DFT results

1. amorphous indium gallium oxide with an atomic In:Ga ratio of 2:1, O atom (of a hydroxyl; neighbours Ga at 1.93 Å (which has 5 O), In at 2.21 Å (6 O), Ga at 2.34 Å (5 O); H at 0.983 Å; 0.98 Å from the defect) at interstitial H (charge +1; as a hydroxyl; nearest metals Ga at 2.4 Å, In at 2.6 Å, Ga at 2.8 Å, Ga at 2.9 Å and In at 3.0 Å), 1 eV broadening, energies calibrated against the measured ZnO peak: r2SCAN with half a core hole (remark: not checked against measurements; a learned potential made the glass) O K-edge XAS peak cross-section (1st of 2 peaks) 0.83 Mb, O K-edge XAS peak cross-section (peak 2 of 2) 1.58 Mb
2. a-InGaZnO₄ model prepared by cooling at 270 K/ps, O atom (neighbours Ga at 1.78 Å (which has 4 O), Zn at 1.89 Å (4 O), Zn at 1.96 Å (6 O); 3.32 Å from the defect) at an O vacancy (charge +2; the missing O was bonded to 1 Ga and 2 Zn; nearest metals Ga at 2.0 Å, Ga at 3.0 Å, Zn at 3.0 Å, Zn at 3.0 Å and Ga at 3.1 Å), 1 eV broadening, energies calibrated against the measured ZnO peak: LAK with a full core hole on r2SCAN geometries (remark: not checked against measurements; a learned potential made the glass; includes a lasting rearrangement of the glass) O K-edge XAS peak cross-section (1st of 3 peaks) 0.75 Mb, O K-edge XAS peak cross-section (peak 2 of 3) 1.07 Mb, O K-edge XANES peak cross-section (peak 3 of 3) 0.36 Mb